- Mg2AgAlS4 (I-42m): MACE-MPA-0 (machine-learned potential) arithmetic mean of the Voigt and Reuss shear moduli 18.40 GPa, Young's modulus (Voigt–Reuss–Hill average) 49.96 GPa, C11 74.91 GPa, C12 53.46 GPa, C13 50.97 GPa, C33 66.56 GPa
- Mg5SrTe2Se4 (C2, #5): PET-OMAD-S+D3(BJ) (machine-learned potential) arithmetic mean of the Voigt and Reuss shear moduli 35.97 GPa, Young's modulus (Voigt–Reuss–Hill average) 89.49 GPa, Γ-point frequency of the computational cell's topmost phonon branch 301.0 cm⁻¹, mixing energy relative to SrMg5Te6 and SrMg5Se6 in the C2/m structure 19.43 meV per atom, νH 0.244, speed of sound (longitudinal, polycrystalline) 4.713 km s⁻¹
- Zn3SrBa2O6 (C2, #5): DFT-HSE06 arithmetic mean of the Voigt and Reuss shear moduli 36.59 GPa, Young's modulus (Voigt–Reuss–Hill average) 97.06 GPa, mixing energy relative to BaZnO2 and SrZnO2 in the P3121 structure 2.399 meV per atom, νH 0.326, speed of sound (longitudinal, polycrystalline) 5.048 km s⁻¹, aggregate shear-wave velocity VS 2.564 km s⁻¹
- Fe2SrO6 (P-31m, #162): PET-OMat-S (machine-learned potential) arithmetic mean of the Voigt and Reuss shear moduli 46.98 GPa, Young's modulus (Voigt–Reuss–Hill average) 120.8 GPa, C11 184.2 GPa, C12 75.29 GPa, C13 52.86 GPa, C33 132.3 GPa
- Fe6Cr2MoMn3 (Immm): PET-OMat-S (machine-learned potential) arithmetic mean of the Voigt and Reuss shear moduli 71.84 GPa, Young's modulus (Voigt–Reuss–Hill average) 187.4 GPa, Γ-point frequency of the computational cell's topmost phonon branch 296.7 cm⁻¹, mixing energy relative to Fe2CrMn and Fe2MoMn in the Fm-3m structure 10.89 meV per atom, νH 0.304, speed of sound (longitudinal, polycrystalline) 5.553 km s⁻¹
- HfCa2O4 (Pbam, #55): MACE-MPA-0 (machine-learned potential) arithmetic mean of the Voigt and Reuss shear moduli 68.12 GPa, Young's modulus (Voigt–Reuss–Hill average) 173.8 GPa, νH 0.276, speed of sound (longitudinal, polycrystalline) 6.219 km s⁻¹, aggregate shear-wave velocity VS 3.459 km s⁻¹, ΘD (elastic) 482.3 K
- AlSc4As3Se3 (Pmm2, #25): PET-OMat-S (machine-learned potential) arithmetic mean of the Voigt and Reuss shear moduli 7.72 GPa, Young's modulus (Voigt–Reuss–Hill average) 21.32 GPa, Γ-point frequency of the computational cell's topmost phonon branch 320.1 cm⁻¹, mixing energy relative to Al5As3Se3 and Sc5As3Se3 in the Pmm2 structure 1.496 meV per atom, νH 0.381, speed of sound (longitudinal, polycrystalline) 3.398 km s⁻¹
- Zn2MgS3 (Cmc2_1, #36): DFT-r2SCAN arithmetic mean of the Voigt and Reuss shear moduli 29.10 GPa, Young's modulus (Voigt–Reuss–Hill average) 76.96 GPa, νH 0.322, speed of sound (longitudinal, polycrystalline) 5.722 km s⁻¹, aggregate shear-wave velocity VS 2.930 km s⁻¹, ΘD (elastic) 357.0 K